When a Si atom (bonded to 1 H at 1.50 Å, 1 O at 1.75 Å and 3 Si at 2.35 to 2.54 Å; bonded to the added H; 0.4 Å into the Si from the interface) at interstitial H (charge -1; 0.6 Å into the amorphous SiO2 from the interface) in a stack of SiO2/Si(111) is calculated with HSE06 ΔSCF (remark: atoms' shifts narrowly missed their lab check; one small model of the interface; the frozen core made Si's shifts 12% too large in test molecules), the Si 2p CLS vs. the same atom with the defect absent is -0.90 eV.